| crystal | system | method | remark | result |
|---|---|---|---|---|
| sapphire (Al$_{2}$O$_{3}$) | (Zr$_\text{Al}$–Si$_\text{Al}$) defect complex, charge -1, spin 1/2, about C1 symmetry, nucleus: Zr with 6 O at 2.10 to 2.23 Å, part of the defect and with the most spin | PBEsol on HSE06 geometries | hardly checked against measurements for such a metal; this charge is never the stable one; the orbital term is left out, and may be large; the isotropic part lacks core polarization | ⁹¹Zr anisotropic hyperfine coupling constant b (A∥ = a + 2b) -19.2 MHz |
| OH-covered monoclinic HfO$_{2}$($\bar{1}$11) (2.3 terminal OH nm⁻², 2.3 bridging OH nm⁻²) | band of the symmetric Hf-O stretch of OH bonded to two Hf (mixed with the bend of OH bonded to two Hf; Hf-O stretch of OH bonded to two Hf; 2 modes per cell) at the reacting site after the step O-H* + HfBr4 → O-HfBr3* + HBr, cell area 1.3 nm² | r2SCAN+rVV10 | not checked against measurements; the product may have lower forms; less sure, as it couples to atoms that were held | infrared band strength per cell for out-of-plane polarisation 13 km/mol |
| short-circuited TaN(111)/wz-Al$_{0.67}$Sc$_{0.33}$N(0001)/TaN(111) heterostructure with each electrode terminated by its Ta plane | 8 cation planes thick, ordered alloy with zigzag chains of the rarer cation, rock-salt TaN strained to fit the film, abrupt single-domain model, polarized from bottom to top, with one N moved from the film's outermost layer into the electrode at the bottom interface, one per 55 Å², neutral cell, planes counted from the interface that the polarization points away from | r2SCAN+rVV10 | not checked against measurements; the electrode is strained by up to 5.4%; an electrode reconstructed | average cation Bader charge in cation layer 1 2.00 e; average cation Bader charge in cation layer 2 2.23 e; average cation Bader charge in cation layer 3 2.23 e; average cation Bader charge in cation layer 4 2.23 e; average cation Bader charge in cation layer 5 2.23 e; average cation Bader charge in cation layer 6 2.23 e |
| amorphous 1:4:1 indium-gallium-zinc oxide | Ga atom (bonded to 5 O; 3.71 Å from the defect) at an O vacancy (charge 0; the missing O was bonded to 3 Ga; nearest metals Ga at 1.4 Å, Ga at 1.7 Å, Ga at 2.0 Å, Ga at 3.3 Å and Ga at 3.7 Å) | LAK on r2SCAN geometries | such values missed their lab check; a learned potential made the glass; includes a lasting rearrangement of the glass | ⁷¹Ga quadrupolar coupling constant C_Q -18.1 MHz |